Crystal; Symmetry; System; Method; Remark; Result
cubic Mo3Si; Pm-3n; isolated 0.74 nm thick (111) slab, 11 atomic layers, Si-terminated on both sides, T = 300 K, transport along [10-1]; PBEsol + non-self-consistent spin-orbit coupling on rescaled r2SCAN geometries; not checked against measurements; "width-normalized ballistic conductance 3.07 G₀/nm; Sharvin conductance per unit cross section GSh/A 0.323 ×10¹⁵ S/m²; specific ballistic conductance (G/A) divided by its bulk value 0.424; electrical conductivity normalized to the bulk value for the same constant relaxation time 0.104"
amorphous ternary oxide containing gallium and zinc in a mole ratio of 5 to 1; -; "O atom (bonded to 2 Ga and 1 Zn; 3.36 Å from the defect) at two interstitial H from a split H2 (charge 0; as one H on metal and a hydroxyl; the metals nearest to either H are Ga at 1.6 Å, Ga at 2.4 Å, Ga at 2.5 Å, Zn at 2.8 Å and Ga at 3.0 Å)"; DFT-r2SCAN; "such values missed their lab check; a learned potential made the glass"; "C_Q (e²qQ/h) of ¹⁷O 5.16 MHz; ηQ 0.12"
4H-SiC slab with a bare (11-20) face; -; "C atom (in CH3; bonded to 3 H, and to Si of the surface) of reacted GaMe3 (split into C2H6Ga (on C) and CH3 (on Si)), adsorption density 0.93 nm⁻²"; PBEsol ΔSCF on r2SCAN+rVV10 geometries; "its lab check passed, but had no case like this; other products may be lower"; "C 1s core ionization energy (relative to the vacuum level of the surface with no adsorbate, calibrated using one experimental peak) 288.77 eV; XPS chemical shift of C 1s from the substrate component 0.67 eV"
CH3CH2CH2CH2* → CH3CH2CH2CH* + H* on Si-terminated TiSi(210) (b < c < a); -; -; optB88-vdW//rev-vdW-DF2; not checked against measurements; ΔEr (each adsorbed species calculated separately) -0.18 eV
α-cristobalite SiO2(101) with a single-silanol density of 4.9 nm⁻²; -; "band of the Si-O stretch of OH bonded to Si (the higher in wavenumber of 2 such; one mode per cell) at the reacting site after the step O-SiMe3* + ZrCp(NMe2)3 → O-Zr(C5H5)(NMe2)2* + SiMe3(NMe2) (earlier: SiMe3(NMe2) binds at O-H and loses NMe2 as HNMe2), slab model with a cell area of 1.6 nm²"; rev-vdW-DF2; "such values missed their lab check in r2SCAN+rVV10; the product may have lower forms"; harmonic frequency ω 944 cm-1
amorphous In-Ga-Zn oxide (In:Ga:Zn = 2:3:1); -; "O atom (bonded to 1 In and 2 Ga; 3.92 Å from the defect) (the higher in coupling of 2 such) at interstitial H (charge -1; as a hydroxyl; nearest metals Zn at 2.3 Å, Ga at 2.5 Å, In at 2.7 Å, In at 3.0 Å and Ga at 3.1 Å)"; HSE06 on r2SCAN geometries; "such values missed their lab check; a learned potential made the glass; it may ionize in a larger cell; metals trap two of the electrons, and in HSE06 such forms are almost never as stable as charge +1; includes a lasting rearrangement of the glass"; C_Q (e²qQ/h) of ¹⁷O 4.40 MHz
Zn/Si co-doped rocksalt Al0.67Sc0.33N with 8.33% Zn and 8.33% Si on the cation sites; -; relaxed lattice parameters and positions (zero stress), one Al24Sc16Si4Zn4N48 SQS, no configurational averaging; HSE06 on r2SCAN+rVV10 geometries; the same calculation in r2SCAN+rVV10 missed its lab check; energy relative to the wurtzite-type (B4) structure 195.1 meV per formula unit
bare Pt(111); -; "C atom (bonded to 3 H and Si; one of 3 alike) of intact adsorbed SiMe3Cl, coverage 0.94 per nm²"; RPBE ΔSCF on r2SCAN+rVV10 geometries; "its lab check passed, but had no case like this; at best metastable, as a reacted form is lower"; BE(C 1s) relative to the Fermi edge with single-line experimental calibration 283.62 eV
Si3H8 adsorbed on Si-terminated MnP-type RhSi(011) (axes b < a < c) precovered with 7.6 Cl per nm²; -; 1.58 nm² cell; rev-vdW-DF2; "this method missed its lab check on clean surfaces; an adsorbed state may be short-lived"; binding energy to the surface (negative if bound) -0.37 eV
hexagonal La2O3; P-3m1; Sb incorporated on the La sublattice, charge -1, spin 1/2, about Cs symmetry, nucleus: La with 7 O at 2.34 to 2.77 Å, 4.03 Å from the atom with the most spin, mean of 2 alike; DFT-HSE06; this charge is never the stable one; "N↑ − N↓ in the atom's Voronoi cell 0.007 electrons; local p-channel spin population (PAW-sphere projection) 0.001 electrons; d-orbital spin population in the atom's PAW sphere 0.004 electrons; atomic f spin population ρf (PAW sphere) 0.002 electrons"
HCN* on Al-terminated D0₂₃ (tI16) ZrAl3(110); -; -; rev-vdW-DF2; -; "adsorption-induced change in zero-point energy 0.04 eV; total net Bader charge summed over the adsorbate atoms -2.43 e; work function shift on adsorption at 1 adsorbate per 1.47 nm² 0.04 eV; highest harmonic vibrational frequency of the adsorbate 2818 cm-1"
monoclinic ZrO2; P2_1/c; N–Si defect pair (N_O–Si_Zr), charge +2, spin 1/2, on the O site with 3 Zr at a mean 2.09 Å, about C1 symmetry, nucleus: Si with 4 O at 1.71 to 1.79 Å and 1 N at 1.84 Å, part of the defect, 1.84 Å from the atom with the most spin; DD-PBE0 on HSE06 geometries; -; N↑ − N↓ in the atom's Voronoi cell -0.002 electrons
AbA/BcB/CaC/AbA/BcB/AbA-stacked 6-layer WSe2; -; stacking sequence read from the bottom up, capital letters denote anions; HSE06 on r2SCAN+rVV10 geometries; not checked against measurements; "valence-band maximum (VBM) at Γ vs. vacuum above the slab -5.232 eV; contribution of layer 1 from the bottom to the valence band maximum 0.00 %; contribution of layer 2 from the bottom to the valence band maximum 3 %; contribution of layer 3 from the bottom to the valence band maximum 14 %; contribution of layer 4 from the bottom to the valence band maximum 35 %; contribution of layer 5 from the bottom to the valence band maximum 38 %"
elementary step SiH4* → SiH3* + H* on CoSi2(111) (Si termination) with acac pre-adsorbed at 3.4 per nm²; -; 1.49 nm² cell, acac: acetylacetonate; harmonic transition-state theory on r2SCAN+rVV10//rev-vdW-DF2; "the same calculation in rev-vdW-DF2 missed its lab check on clean surfaces' barriers; the layer has a lower arrangement that the search missed; the surface itself rearranges; counts from the reactant's rearranged layer; the top may be too high, as its layer is in a higher form than the reactant's"; log10(reaction probability per collision from the gas) at 300 °C, site blocking by the layer ignored -20.8
GaAs (F-43m) with 6.25% of the Ga atoms replaced by Zr (1.4×10²¹ cm⁻³); -; neutral dopants in a periodic supercell, undoped r2SCAN lattice parameters, without SOC; DFT-r2SCAN; not checked against measurements; "mag. moment/dopant 1 Bohr magnetons; on-site magnetic moment of zirconium 0.50 Bohr magnetons; magnetic moment on the atoms neighboring Zr -0.04 Bohr magnetons"
sinoite (Si2N2O); -; B–P defect pair (B_Si–P_Si), charge 0, C1 symmetry, local vibrational mode: the highest of 2, mainly a stretch of O-P; RPBE at r2SCAN's lattice; "its lab check passed, but had no case like this; may lie within the host's longitudinal optical band"; harmonic frequency ω 1195 cm-1